DFT results

Compound, Space group, measured, Method, Result
perovskite-type Sc3InB, -, -, r²SCAN, real part ε_1 of the complex permittivity for 633 nm light 5.5; imaginary permittivity ε″ at 633 nm 11
BaSr7Cu3Co5O24, Cm, -, r2SCAN+U, formation energy from the elements -1.8 eV/atom
Zr7Co3, P63mc, -, r²SCAN, real part ε_1 of the complex permittivity for 633 nm light -2.2; imaginary permittivity ε″ at 633 nm 28
KLaTi2O6, C2/c, -, r²SCAN, energy offset between the first and second valence bands 0.00 eV
Y3In5S12, P21/m, -, r²SCAN, cell volume per atom 23 Å3/atom
SrAgSbS3, P21/m, -, r²SCAN, band center ε_3p − E_VBM of occupied S states -2.71 eV
Li4Ti3S8, R-3m, -, r²SCAN, hull distance 36 meV atom⁻¹; cohesive energy per atom 4.44 eV/atom; theoretical density 2.60 g/cm^3
Nb2Rh5Ga, Pbam, -, r²SCAN, CIELAB lightness L* 82; CIE a* 1; b* -2; CIELAB chroma C* 2
Sc3MnB7, Cmcm, -, r²SCAN, "plasma energy 2.08 eV; √⟨v_F²⟩ 2.30 ×10⁵ m/s; interconnect figure of merit ρλ 29.6 ×10⁻¹⁶ Ω m²; minimum plasma frequency 1.54 eV; ω_p,max 2.46 eV; resistivity scaling figure of merit ρλ for the best axis 23.5 ×10⁻¹⁶ Ω m²"
BaMg3Pd, Pm-3m, -, r²SCAN, real part ε_1 of the complex permittivity for 633 nm light 3.0; imaginary permittivity ε″ at 633 nm 13
Cu2MnIn, Fm-3m, saturation magnetisation = 0.77 T (0 K), r²SCAN, net magnetization 0.80 T; spin polarization P at the Fermi energy -23 %
Ca3Ag7Ge4, C2/m, -, r²SCAN, calcium 3d density of states at the Fermi energy per eV per calcium atom 0.30; silver 4d density of states at the Fermi energy per eV per silver atom 0.067; germanium 4s density of states at the Fermi energy per eV per germanium atom 0.027; germanium 4p density of states at the Fermi energy per eV per germanium atom 0.61